According to WC, GdRu2 in Fd-3m (-2.4% biaxial strain in the (001) plane) has a density of states N(E) averaged over approximately E_F ± 0.2 eV of 1.075 states/eV per atom, a DOS spin polarization near E_F of 10.37 % and a largest local spin magnetic moment μ_spin of 6.968 Bohr magnetons.

According to mBJ, ordered Na0.5Li0.5AsSe2 in Cm, monoclinic (uniaxial [010] strain of +2%) has a directionally averaged hole effective mass (harmonic mean) of 0.623 mₑ.

At the DFT-PBEsol level, Cr2In in I4/mmm, tetragonal shows a density of states N(E) averaged over approximately E_F ± 0.2 eV of 0.907 states/eV per atom and an avg. Fermi velocity v_F of 2.843 10⁵ m/s.

At the rVV10 level, MoReS4 in P-6m2, hexagonal (at 1 gigapascals) shows an a-axis lattice constant of 3.227 Å, a cell parameter along the c axis of 12.06 Å, a D_calc of 6.266 g/cm³, a ⟨d_NN⟩ of 2.428 Å and a Mo-site bond length averaged over the 6 nearest neighbours of 2.438 Å.

At the DFT-PBE level, ZrW2TiSi4 in Pmm2 (at 4 GPa) shows a mean atomic volume of 15.4 A^3/atom.

At the DFT-PBE level, IrMoO5 in Amm2, orthorhombic (+4.5% biaxial strain parallel to (001)) shows a density of states N(E) averaged over approximately E_F ± 0.2 eV of 0.367 states/eV per atom and an average in-plane stress (tensile positive) of 18.24 GPa.

At the rev-vdW-DF2 level, TaMoSeTe3 in P-3m1, trigonal (remark: doubtful) shows a density of states N(E) averaged over approximately E_F ± 0.4 eV of 0.461 states/eV per atom.

At the PET-OMAD-S (machine-learned potential) level, Zr2S3Se in P3m1 (remark: doubtful: it includes the strain energy of another functional's geometry) shows an enthalpy of formation of -1.52 eV per atom.

According to rev-vdW-DF2, TiW in P2_1/m, monoclinic (+1.5% biaxial strain parallel to (001)) (remark: without LO-TO splitting) has an ω_max(Γ) of 259 1/cm.

At the DFT-PBE level, SiZrCN in P4/mmm, tetragonal shows a lowest zone-centre optic mode frequency (negative when imaginary) of -272.4 1/cm.

At the DFT-PBE level, Ba2PbSnO6 in P4/mmm (-1.5% biaxial strain in the (001) plane) shows an elastic strain energy of 5.870 meV per atom and an average in-plane stress (tensile positive) of -3.973 GPa.

At the DFT-PBE level, Ir3Ni3Cd8 in C2/m, monoclinic (+2.4% (010) biaxial strain, out-of-plane dimension fixed) shows a density of states N(E) averaged over approximately E_F ± 0.4 eV of 0.802 states/eV per atom and an average in-plane stress (tensile positive) of 4.649 GPa.